Within r2SCAN ΔSCF on r2SCAN+rVV10 geometries, a surface O atom (bonded to H and 2 Hf; donating an H bond to O; 0.3 Å below the adsorbate-free surface's top heavy atom) beside the adsorbed product of the step O-H* + (O)2HfCl2* → (O)3HfCl* + HCl (earlier: HfCl4 binds at O-H and loses Cl as HCl, then the grafted group loses Cl as HCl to another O-H) on hydroxylated monoclinic HfO2(001) surface (7.6 bridging OH/nm²) (adsorbed at an areal density of 0.95/nm²) (remark: its lab check passed, but had no case like this; the product may have lower forms) is found to have a BE(O 1s) relative to E_vac of the surface prior to adsorption (single-line experimental calibration) of 536.23 eV, a ΔEB(O 1s) relative to the substrate line of 0.92 eV, an initial-state term of ΔEB(O 1s) relative to the substrate line of 0.14 eV and a final-state contribution to the O 1s core-level shift relative to the substrate peak of 0.78 eV.